Simulation summary

[r2SCAN meta-GGA] c-BN, W incorporated on the B sublattice: dNN(W–N) at q = +3 = 1.81 angstrom, distance of the W atom from the lattice site, charge +3 = 0.04 angstrom, dNN(W–N) at q = +2 = 1.84 angstrom, distance of the W atom from the lattice site, charge +2 = 0.02 angstrom, dNN(W–N) at q = 0 = 1.84 angstrom, distance of the W atom from the lattice site, charge 0 = 0.18 angstrom
[r2SCAN meta-GGA] N5Ta3 (Cmcm), W incorporated on the Ta sublattice, 8f Wyckoff site, 6 N neighbours, mean distance 2.09 Å: dNN(W–N) at q = 0 = 1.85 angstrom, distance of the W atom from the lattice site, charge 0 = 0.06 angstrom
[HSE06 hybrid DFT] ordered Ga0.125Al0.875N (Cm), W incorporated on the Al sublattice, ordered-alloy cell, site 4b, N coordination number 4, mean interatomic distance to these N atoms 1.89 Å: dNN(W–N) at q = +3 = 1.86 angstrom, distance of the W atom from the lattice site, charge +3 = 0.04 angstrom, dNN(W–N) at q = +2 = 1.89 angstrom, distance of the W atom from the lattice site, charge +2 = 0.11 angstrom, dNN(W–N) at q = +1 = 1.97 angstrom, distance of the W atom from the lattice site, charge +1 = 0.19 angstrom
[DD-RSH-CAM] ScAl7N8 (Cm), interstitial W, an ordered alloy: dNN(W–N) at q = +6 = 1.81 angstrom, dNN(W–N) at q = +5 = 1.83 angstrom, dNN(W–N) at q = +4 = 2.00 angstrom, dNN(W–N) at q = +3 = 2.12 angstrom, dNN(W–N) at q = +2 = 2.15 angstrom, dNN(W–N) at q = +1 = 2.27 angstrom